Σ7 (111) twist grain boundary in diamond-cubic Si | PBEsol (remark: from thin grains and few k-points, so it can be tenths of an eV off; may depend on the cell's size) | calculated band gap: 0.67 eV